According to scalar-relativistic r2SCAN, a free pair of neutral beryllium and nickel atoms (in the lowest electronic state located) has an energy of the second-lowest electron configuration found relative to the lowest at r = 0.1 Å of 0.65 eV, an energy of the second-lowest electron configuration found relative to the lowest at r = 0.125 Å of 0.64 eV, an energy of the second-lowest electron configuration found relative to the lowest at r = 0.15 Å of 0.55 eV, an energy of the second-lowest electron configuration found relative to the lowest at r = 0.2 Å of 0.27 eV, an energy of the second-lowest electron configuration found relative to the lowest at r = 0.25 Å of 0.08 eV and an energy of the second-lowest electron configuration found relative to the lowest at r = 0.3 Å of 0.02 eV.
At the scalar-relativistic r2SCAN level, a free pair of neutral chlorine and osmium atoms (in the lowest electronic state located) shows an energy of the second-lowest electron configuration found relative to the lowest at r = 0.35 Å of 0.45 eV, an energy of the second-lowest electron configuration found relative to the lowest at r = 0.6 Å of 0.01 eV, an energy of the second-lowest electron configuration found relative to the lowest at r = 0.7 Å of 0.10 eV, an energy of the second-lowest electron configuration found relative to the lowest at r = 0.9 Å of 0.22 eV, an energy of the second-lowest electron configuration found relative to the lowest at r = 1.1 Å of 0.26 eV and an energy of the second-lowest electron configuration found relative to the lowest at r = 1.3 Å of 0.70 eV.
According to scalar-relativistic r2SCAN, a free pair of neutral lutetium and thallium atoms (in the lowest electronic state located) has an energy of the second-lowest electron configuration found relative to the lowest at r = 1 Å of 0.06 eV, an energy of the second-lowest electron configuration found relative to the lowest at r = 1.1 Å of 0.07 eV, an energy of the second-lowest electron configuration found relative to the lowest at r = 1.2 Å of 0.13 eV, an energy of the second-lowest electron configuration found relative to the lowest at r = 1.3 Å of 0.21 eV, an energy of the second-lowest electron configuration found relative to the lowest at r = 1.4 Å of 0.19 eV and an energy of the second-lowest electron configuration found relative to the lowest at r = 1.5 Å of 0.04 eV.
According to scalar-relativistic r2SCAN, a free pair of neutral zirconium and thallium atoms (in the lowest electronic state located) has an energy of the second-lowest electron configuration found relative to the lowest at r = 2.6 Å of 0.33 eV.
According to scalar-relativistic r2SCAN, a free pair of neutral copper and hafnium atoms (in the lowest electronic state located) has an energy of the second-lowest electron configuration found relative to the lowest at r = 0.4 Å of 0.44 eV, an energy of the second-lowest electron configuration found relative to the lowest at r = 0.45 Å of 0.35 eV, an energy of the second-lowest electron configuration found relative to the lowest at r = 0.5 Å of 0.53 eV, an energy of the second-lowest electron configuration found relative to the lowest at r = 0.7 Å of 0.56 eV, an energy of the second-lowest electron configuration found relative to the lowest at r = 0.8 Å of 0.64 eV and an energy of the second-lowest electron configuration found relative to the lowest at r = 0.9 Å of 0.83 eV.
According to scalar-relativistic r2SCAN, a free pair of neutral vanadium and iodine atoms (in the lowest electronic state located) has an energy of the second-lowest electron configuration found relative to the lowest at r = 1.3 Å of 0.30 eV, an energy of the second-lowest electron configuration found relative to the lowest at r = 1.4 Å of 0.22 eV, an energy of the second-lowest electron configuration found relative to the lowest at r = 1.5 Å of 0.35 eV, an energy of the second-lowest electron configuration found relative to the lowest at r = 1.6 Å of 0.35 eV, an energy of the second-lowest electron configuration found relative to the lowest at r = 1.8 Å of 0.22 eV and an energy of the second-lowest electron configuration found relative to the lowest at r = 2 Å of 0.09 eV.
According to scalar-relativistic r2SCAN, an isolated pair of neutral Cu and W atoms (lowest electronic state found) has an energy of the second-lowest electron configuration found relative to the lowest at r = 0.35 Å of 0.08 eV, an energy of the second-lowest electron configuration found relative to the lowest at r = 0.4 Å of 0.99 eV, an energy of the second-lowest electron configuration found relative to the lowest at r = 0.45 Å of 0.72 eV, an energy of the second-lowest electron configuration found relative to the lowest at r = 0.7 Å of 0.44 eV, an energy of the second-lowest electron configuration found relative to the lowest at r = 0.8 Å of 0.85 eV and an energy of the second-lowest electron configuration found relative to the lowest at r = 0.9 Å of 0.52 eV.
According to scalar-relativistic r2SCAN, a free pair of neutral sodium and lead atoms (in the lowest electronic state located) has an energy of the second-lowest electron configuration found relative to the lowest at r = 0.25 Å of 0.61 eV, an energy of the second-lowest electron configuration found relative to the lowest at r = 0.35 Å of 0.90 eV, an energy of the second-lowest electron configuration found relative to the lowest at r = 0.4 Å of 0.18 eV, an energy of the second-lowest electron configuration found relative to the lowest at r = 0.9 Å of 0.85 eV, an energy of the second-lowest electron configuration found relative to the lowest at r = 1 Å of 0.01 eV and an energy of the second-lowest electron configuration found relative to the lowest at r = 1.1 Å of 0.21 eV.
According to scalar-relativistic r2SCAN, a free pair of neutral copper and gallium atoms (in the lowest electronic state located) has an energy of the second-lowest electron configuration found relative to the lowest at r = 1.4 Å of 0.02 eV, an energy of the second-lowest electron configuration found relative to the lowest at r = 1.5 Å of 0.28 eV, an energy of the second-lowest electron configuration found relative to the lowest at r = 1.6 Å of 0.50 eV and an energy of the second-lowest electron configuration found relative to the lowest at r = 1.8 Å of 0.84 eV.
At the scalar-relativistic r2SCAN level, a free pair of neutral helium and cobalt atoms (in the lowest electronic state located) shows an energy of the second-lowest electron configuration found relative to the lowest at r = 1.2 Å of 0.40 eV, an energy of the second-lowest electron configuration found relative to the lowest at r = 1.3 Å of 0.14 eV, an energy of the second-lowest electron configuration found relative to the lowest at r = 1.4 Å of 0.03 eV, an energy of the second-lowest electron configuration found relative to the lowest at r = 1.5 Å of 0.12 eV, an energy of the second-lowest electron configuration found relative to the lowest at r = 1.6 Å of 0.08 eV and an energy of the second-lowest electron configuration found relative to the lowest at r = 1.8 Å of 0.02 eV.
According to scalar-relativistic r2SCAN, an isolated pair of neutral Na and Cr atoms (lowest electronic state found) has an energy of the second-lowest electron configuration found relative to the lowest at r = 0.3 Å of 0.65 eV, an energy of the second-lowest electron configuration found relative to the lowest at r = 0.35 Å of 0.97 eV, an energy of the second-lowest electron configuration found relative to the lowest at r = 0.4 Å of 0.81 eV, an energy of the second-lowest electron configuration found relative to the lowest at r = 0.45 Å of 0.26 eV, an energy of the second-lowest electron configuration found relative to the lowest at r = 0.5 Å of 0.12 eV and an energy of the second-lowest electron configuration found relative to the lowest at r = 0.6 Å of 0.39 eV.
At the scalar-relativistic r2SCAN level, a free pair of neutral chlorine and lead atoms (in the lowest electronic state located) shows an energy of the second-lowest electron configuration found relative to the lowest at r = 0.3 Å of 0.23 eV, an energy of the second-lowest electron configuration found relative to the lowest at r = 0.35 Å of 0.75 eV, an energy of the second-lowest electron configuration found relative to the lowest at r = 0.4 Å of 0.61 eV, an energy of the second-lowest electron configuration found relative to the lowest at r = 0.45 Å of 0.40 eV, an energy of the second-lowest electron configuration found relative to the lowest at r = 0.5 Å of 0.63 eV and an energy of the second-lowest electron configuration found relative to the lowest at r = 0.6 Å of 0.22 eV.
At the scalar-relativistic r2SCAN level, a free pair of neutral helium and titanium atoms (in the lowest electronic state located) shows an energy of the second-lowest electron configuration found relative to the lowest at r = 0.9 Å of 0.31 eV, an energy of the second-lowest electron configuration found relative to the lowest at r = 1 Å of 0.04 eV, an energy of the second-lowest electron configuration found relative to the lowest at r = 1.1 Å of 0.19 eV, an energy of the second-lowest electron configuration found relative to the lowest at r = 1.2 Å of 0.37 eV, an energy of the second-lowest electron configuration found relative to the lowest at r = 1.3 Å of 0.51 eV and an energy of the second-lowest electron configuration found relative to the lowest at r = 1.4 Å of 0.61 eV.
According to scalar-relativistic r2SCAN, an isolated pair of neutral Te and Ir atoms (lowest electronic state found) has an energy of the second-lowest electron configuration found relative to the lowest at r = 0.4 Å of 0.34 eV, an energy of the second-lowest electron configuration found relative to the lowest at r = 0.5 Å of 0.75 eV, an energy of the second-lowest electron configuration found relative to the lowest at r = 0.6 Å of 0.45 eV, an energy of the second-lowest electron configuration found relative to the lowest at r = 0.7 Å of 0.75 eV, an energy of the second-lowest electron configuration found relative to the lowest at r = 1.2 Å of 0.03 eV and an energy of the second-lowest electron configuration found relative to the lowest at r = 1.3 Å of 0.89 eV.
At the scalar-relativistic r2SCAN level, a free pair of neutral cobalt and tin atoms (in the lowest electronic state located) shows an energy of the second-lowest electron configuration found relative to the lowest at r = 1.1 Å of 0.84 eV, an energy of the second-lowest electron configuration found relative to the lowest at r = 1.2 Å of 0.18 eV, an energy of the second-lowest electron configuration found relative to the lowest at r = 1.3 Å of 0.17 eV, an energy of the second-lowest electron configuration found relative to the lowest at r = 1.4 Å of 0.38 eV, an energy of the second-lowest electron configuration found relative to the lowest at r = 1.5 Å of 0.20 eV and an energy of the second-lowest electron configuration found relative to the lowest at r = 1.6 Å of 0.19 eV.
At the scalar-relativistic r2SCAN level, a free pair of neutral palladium and lead atoms (in the lowest electronic state located) shows an energy of the second-lowest electron configuration found relative to the lowest at r = 2.4 Å of 0.43 eV.